First-principles data

Compound & Space group & Case & Functional & Remark & Overall reaction energy per atom removed [eV] \\
\hline
Al$_{2}$O$_{3}$ bulk & R-3c & etch reaction 1/2 Al2O3(s) + 3 HCl(g) + CO(g) → AlCl3(CO)(g) + 1.5 H2O(g) & ωB97M-V//r²SCAN+rVV10 & only r2SCAN+rVV10 has a lab check's verdict & 1.13 \\
ZnF$_{2}$ bulk & P42/mnm & etch reaction ZnF2(s) + 2 CH3OH(g) → Zn(OCH3)2(g) + 2 HF(g) & HSE06-D3(BJ)//r²SCAN+rVV10 & only r2SCAN+rVV10 has a lab check's verdict & 3.35 \\
ScF3(100) at its sixfold site & - & reaction Sc* + 3 F* + 2 Hacac(g) → Sc vacancy + ScF(acac)2(g) + 2 HF(g) at a top Sc atom (originally bonded to 6 F), 1.62 nm² cell & r²SCAN+rVV10 & this method missed its lab check on which materials etch; includes a rearrangement of the surface; the vacancy's form may be peculiar to r2SCAN+rVV10 & 3.37 \\
F-covered amorphous HfO$_{2}$ (6.7 F atoms/nm²) & - & reaction Hf* + 4 F* + PMe3(g) → Hf vacancy + HfF4(PMe3)(g) at a top Hf atom (originally bonded to 5 F and 1 O), 1.19 nm² cell & r²SCAN+rVV10 & not checked against measurements; one patch of a glass that a learned potential made; the surface is metastable, as it has a lower form & 3.32 \\
bulk HfF4 & C2/c & etch reaction HfF4(s) + CH3CN(g) → HfF4(CH3CN)(g) & RPBE//r²SCAN+rVV10 & only r2SCAN+rVV10 has a lab check's verdict & -0.01 \\
LaF$_{3}$ bulk & P-3c1 & etch reaction LaF3(s) + HCl(g) → LaF2Cl(g) + HF(g) & HSE06-D3(BJ)//r²SCAN+rVV10 & only r2SCAN+rVV10 has a lab check's verdict & 4.34 \\
a-AlF$_{3}$ & - & reaction Al* + 3 F* + 2 SiI4(g) → Al vacancy + AlFI2(g) + 2 SiFI3(g) at a top Al atom (originally bonded to 5 F), 1.39 nm² cell & RPBE//r²SCAN+rVV10 & r2SCAN+rVV10 missed its lab check on which materials etch; one site of one small amorphous model & 2.02 \\
(100) face of β-ZrF$_{4}$ & - & reaction Zr* + 4 F* + C2H6(g) → Zr vacancy + ZrF3(C2H5)(g) + HF(g) at a top Zr atom (originally bonded to 6 F), 1.54 nm² cell & HSE06-D3(BJ)//r²SCAN+rVV10 & r2SCAN+rVV10 missed its lab check on which materials etch & 5.42 \\
HfF$_{4}$ (100) surface & - & reaction Hf* + 4 F* + 3 Ga(NMe2)3(g) → Hf vacancy + HfF(NMe2)3(g) + 3 GaF(NMe2)2(g) at a top Hf atom (originally bonded to 6 F), 1.52 nm² cell & HSE06-D3(BJ)//r²SCAN+rVV10 & r2SCAN+rVV10 missed its lab check on which materials etch & 4.45 \\
adsorbate-free β-Ga$_{2}$O$_{3}$(010) & - & reaction Ga* + 3 HCl(g) + 2 CO(g) → Ga vacancy holding 3 H + GaCl3(CO)2(g) at a top Ga atom (originally bonded to 3 O), 1.37 nm² cell & RPBE//r²SCAN+rVV10 & not checked against measurements; the surface is metastable, as it has a lower form & -4.07 \\
a-GaF$_{3}$ & - & reaction Ga* + 3 F* + 3 Hacac(g) → Ga vacancy + Ga(acac)3(g) + 3 HF(g) at a top Ga atom (originally bonded to 5 F), 1.39 nm² cell & HSE06-D3(BJ)//r²SCAN+rVV10 & r2SCAN+rVV10 missed its lab check on which materials etch; one site of one small amorphous model & 1.62 \\
clean (10-10) facet of wurtzite-structure ZnO & - & reaction Zn* + 2 HCl(g) + TMEDA(g) → Zn vacancy holding 2 H + ZnCl2(TMEDA)(g) (TMEDA = tetramethylethylenediamine) at a top Zn atom (originally bonded to 3 O), 1.34 nm² cell & HSE06-D3(BJ)//r²SCAN+rVV10 & not checked against measurements & -3.02 \\
fluorinated In$_{2}$O$_{3}$(111) surface of the bixbyite phase at a F coverage of 3.4 nm⁻² & - & reaction In* + 3 F* + NH3(g) → In vacancy + InF3(NH3)(g) at a top In atom (originally bonded to 3 O and 3 F), 1.78 nm² cell & rev-vdW-DF2//r²SCAN+rVV10 & not checked against measurements & 4.14 \\
NiCl$_{2}$ bulk & R-3m & etch reaction NiCl2(s) + CH3CN(g) → NiCl2(CH3CN)(g) & r²SCAN+rVV10 & - & 1.59 \\